We ran WC on the (010) facet of h-TiAl2 (t_film = 6.0 Å) and found that its DOS near EF (about ±0.2 eV) is 0.421 states/eV per atom.
We ran MACE-MPA-0 (machine-learned potential) on Mn3Co3AsSbP (P-6, no. 174) and found that its G_VRH is 54.97 GPa, its E_Hill is 144.9 GPa, its highest phonon frequency at q = 0 for the cell used in the calculation is 361.5 cm-1 and its mixing energy relative to Mn3Co3AsP2 and Mn3Co3AsSb2 in the P-62m structure is 1.916 meV/atom.